Within DFT-r2SCAN, TiOsSi (No. 46) is found to have a Ti 3d contribution to N(E_F) in states per eV per Ti atom of 0.39, an Os 5d contribution to N(E_F) in states per eV per Os atom of 0.32 and a Si 3p contribution to N(E_F) in states per eV per Si atom of 0.072.
Within r2SCAN+U, Ba2TiTaO6 (Immm) is found to have an antiferromagnetic transition temperature of 40 K, a MFA critical temperature T_c of 55 K, an asymptotic Curie temperature of -79 K, a spin-wave bandwidth of 35 meV, a maximum magnon velocity of 16 km s⁻¹ and a min. magnon speed of 13 km s⁻¹.
C₁₆H₁₂Mn₃N₂O₁₆ (No. 2) was studied in r2SCAN+rVV10, where its n(C 2p) per atom summed over filled states equals 2.2, its DOS-weighted average of E − E_VBM over occupied C 2p states equals -6.48 eV, its n(O 2p) per atom summed over filled states equals 4.8 and its DOS-weighted average of E − E_VBM over occupied O 2p states equals -4.93 eV.
Sr3Co2TaO9 (C2) was studied in DFT-HSE06, where its computed smallest direct gap equals 1.28 eV and its computed band gap with SOC equals 1.18 eV.